{"compound": "orthorhombic Pd5CuGa6", "space_group": "Cmmm", "method": "GGA-PBEsol", "formation energy per atom [eV atom⁻¹]": -0.51}
{"compound": "trigonal Hf3Co2Ga4", "space_group": "P3", "method": "GGA-PBEsol", "density of states within about 0.4 eV of the Fermi energy [states/eV per atom]": 0.508}
{"compound": "tetragonal VZn2Ga", "space_group": "P4/mmm", "system": "neutral Zn antisite on the Ga site (Zn(Ga)), 32-atom cell, from the pure elements", "method": "r²SCAN", "formation energy [eV]": 0.18}
{"compound": "MgY2S3", "space_group": "P-3m1", "system": "(11-20) surface, 7.6 Å film", "method": "MS0", "density of states within about 0.2 eV of the Fermi energy [states/eV per atom]": 0.330}
{"compound": "W", "space_group": "Im-3m", "system": "Ta substituting for W, 1 in 32", "method": "r2SCAN+rVV10", "density of states within about 0.4 eV of the Fermi energy [states/eV per atom]": 0.430}
{"compound": "fergusonite lutetium tantalate", "space_group": "C2/c", "system": "substitutional Hf on the Lu site (Hf(Lu)), 1 in 4", "method": "r2SCAN+D3(BJ)", "total magnetic moment per cell [Bohr magnetons]": 1}
{"compound": "rhombohedral ordered CdS0.6Te0.4(11-20) surface", "space_group": "R3m", "system": "4.3 Å film", "measured": "CdS0.6Te0.4 (alloy): optical gap 1.54 eV (film, direct allowed transition, Tauc plot)", "method": "HISS", "calculated band-gap energy [eV]": 3.23}
{"compound": "tetragonal Pd12CuIn3", "space_group": "P4/mmm", "system": "substitutional Sn on the In site (Sn(In)) (site 1 of 2), 1 in 6", "method": "HSE", "substitutional energy [eV]": -0.28}
{"compound": "hexagonal MoNi3", "space_group": "P6_3/mmc", "system": "neutral vacant Ni site (Va(Ni)), 24-atom cell, Ni-rich", "method": "PET-OMat-S (machine-learned potential)", "formation energy [eV]": 1.72}
{"compound": "L12 CrPt3", "space_group": "Pm-3m", "system": "substitutional Ir on the Pt site (Ir(Pt)), 1 in 24", "method": "EV93", "remark": "doubtful", "density of states within about 0.4 eV of the Fermi energy [states/eV per atom]": 1.103, "degree of spin polarisation around EF [%]": 55.43, "total magnetic moment per cell [Bohr magnetons]": 21.03, "highest spin magnetic moment among all atomic sites [Bohr magnetons]": 2.861}
{"compound": "Ge7Si", "space_group": "P1", "system": "Mn substituting for Si, 1 in 4", "method": "PBE0", "calculated gap between the highest occupied and lowest unoccupied levels [eV]": 0.000, "total magnetic moment per cell [Bohr magnetons]": 3, "highest spin magnetic moment among all atomic sites [Bohr magnetons]": 4.017}
{"compound": "Al5P4Sb", "space_group": "Cm", "system": "neutral P vacancy (site 3 of 4), 30-atom cell, from the pure elements", "method": "HSE", "remark": "doubtful: it includes the strain energy of another functional's geometry", "formation energy [eV]": 4.92}